DFT results

* monoclinic Mg2Cd2HgSe5 (C2, No. 5): GGA-PBEsol calculated VBM–CBM gap 0.94 eV
* monoclinic Hg2AlIn3Te8 (C2, No. 5): MACE-MPA-0+D3(BJ) (machine-learned potential) bulk elastic modulus 31 GPa